crystal  space group  theory  theoretical energy band gap [eV]
scandium gallium nitride (ScGa3N4)  Cm, #8  hybrid DFT (HSE06)  3.40
mercury beryllium telluride (Hg2BeTe3)  Cc, #9  hybrid DFT (HSE06)  1.10
Rh-Zr-Ga compound Rh2ZrGa  I4/mmm, #139  DFT (r2SCAN)  0.00
SrCu2GeSe4  Ama2, #40  hybrid DFT (HSE06)  1.70